Formula, Symmetry, System, Functional, Remark, Static dielectric constant
monoclinic Ga₂Li₂O₃Te, "C2, No. 5", -, GGA-PBEsol, -, 12
monoclinic Rb₂Se₅, "C2/m, No. 12", -, GGA-PBEsol, doubtful, 21
tetragonal AlInB₂N₄, "I-42m, No. 121", -, GGA-PBEsol, -, 14
orthorhombic In₂NaBr₃, "Immm, No. 71", -, GGA-PBEsol, -, 19
tetragonal Zr₂N₂O, "I4/mmm, No. 139", ε_biax = +1% in the (100) plane, GGA-PBEsol, -, 15
rhombohedral MoLa₆O₁₂, "R-3, No. 148", -, r²SCAN+D3(BJ), -, 29
cubic Ag₃SO₄F, "P-43m, No. 215", -, GGA-PBEsol, -, 10
trigonal Al₃Sr₃Si₂SbO₁₄, "P321, No. 150", -, GGA-PBEsol, -, 11
Li4UO5, I4/m, +0.75% biaxial strain in the (001) plane, r²SCAN, -, 16
tetragonal InCs₂Br₅, "P4/mmm, No. 123", -, GGA-PBEsol, -, 9
tetragonal ordered Ga₀.₂Al₀.₈N, "I-4, No. 82", [110] axis strained uniaxially by +3%, GGA-PBEsol, -, 9
rhombohedral Ag₃K₂FrSb₂, "R-3m, No. 166", -, GGA-PBEsol, doubtful, 14